Calculated properties

Li12PtNi (#10) by PET-OMat-S (machine-learned potential) -> polycrystalline shear modulus in the Voigt-Reuss-Hill approximation 6.83 GPa, VRH Young's modulus 18.71 GPa, maximum zone-centre phonon frequency ω_max of the modelled cell 401.4 cm⁻¹, ΔE_mix vs. R-3m NiLi6 and R-3m PtLi6 0.477 meV per atom, ν_H 0.369, speed of sound (longitudinal, polycrystalline) 3.615 km/s
Ga5InN5As (#8), neutral N-site vacancy (site 4 of 5), 36-atom supercell, elemental reference states by r2SCAN+D3(BJ)-ATM -> defect formation enthalpy ΔH_f 1.8 eV
Al2GaZnMg (#107), In replacing Mg, 1 in every 5 substituted by DFT-r2SCAN -> substitution energy 0.5 eV
LaY2In6 (P6/mmm) by DFT-r2SCAN (remark: doubtful) -> density of states N(E) averaged over approximately E_F ± 0.2 eV 0.404 states/eV per atom